VFe₆Rh (P4/mmm, #123) was studied in r²SCAN, where its Re ε_r at 633 nm wavelength equals 0.51 and its imaginary part of the dielectric function at 633 nm equals 28.

Ni3(PO4)2 (Cmce) was studied in r²SCAN+U, where its NN P–O separation equals 1.54 angstrom and its NN Ni–O separation equals 2.00 angstrom.